1. the gas-phase dissociation AsH2(OtBu) → AsH2 + OtBu: B2GP-PLYP-D3(BJ)//ωB97X-D3(BJ) (remark: not checked against measurements) BDE at 0 K 2.85 eV
2. the gas-phase dissociation GeMe(OMe)3 → GeMe(OMe)2 + OCH3: B2GP-PLYP-D3(BJ)//ωB97X-D3(BJ) (remark: not checked against measurements) BDE at 0 K 4.01 eV
3. the aqueous oxidation of the Ge-H bond of Ge(GeH3)F2-H (a cluster model of germanium) by HO2⁻, 3 further explicit waters, etchant at 1 mol/L, multistep oxidation: LC-ωPBE-D3(BJ)/SMD//B3LYP-D4 (remark: this method missed its lab check; the change with temperature is unreliable; ωB97M-V's barriers for Ge and SiGe are far above those from measured etch rates) log10 of the Eyring rate constant per bond (s⁻¹) at 80 °C and 1 M etchant -8.8
4. Σ11 (332)[1-10] symmetric tilt grain boundary in diamond-cubic Si: r²SCAN (remark: not checked against measurements; may depend on the cell's size) W_sep 2.91 J m⁻²
5. GaP (#216), beryllium on the gallium site at the undissociated screw dislocation, Burgers vector 1/2⟨110⟩, line along ⟨110⟩, core structure: glide set, reconstructed with a double period, one defect per 15.4 Å of line: r²SCAN nearest-neighbor distance of Be in bulk, q = -1 2.21 angstrom, Löwdin charge of Be in the bulk, charge state -1 1.38 e
6. gas-phase electron–HNSi collision process yielding the NH⁺ fragment ion, a neutral Si atom and 2 free electrons, parent molecule: iminosilylene: CCSD(T)//ωB97X-D3(BJ) (remark: not checked against measurements; a ground state's spin is unsure; spin-contaminated) thermochemical reaction threshold ΔE(0 K) 19.98 eV
7. Si–O scission by HF(aq) + H3O⁺(aq) in the SiF3-OGe(OH)3 cluster representing the oxide of SiGe, associative mechanism, 3 additional explicit waters, preformed etchant complex at 1 mol/L: ωB97M-V/SMD//B3LYP-D4 (remark: this method missed its lab check; in ωB97M-V/SMD it lies below a neighboring minimum, so is no barrier from that side) ΔG‡ for H transfer via TS3 measured from the separated reactants at 25 °C 15.4 kJ mol⁻¹
8. non-crystalline SiBCN with 8 atom % H (represented by Si28B24N54C8H10), reaction B-C + H2O → B-OH + H-C of one molecule with one B-C bond, at one 1.64 Å bond picked for a low transition state and for a low product, with the attacked B bonded to 1 N and 2 C, and the leaving C to 2 B and 2 Si at angles of 91°, 117° and 121° to the bond: PBE0-D3(BJ) on r2SCAN+rVV10 geometries (remark: the glass is a bond-switching model; this glass's gap and easiest reactions may be those of defects) calculated supercell bandgap at the Γ point prior to insertion of the molecule 3.82 eV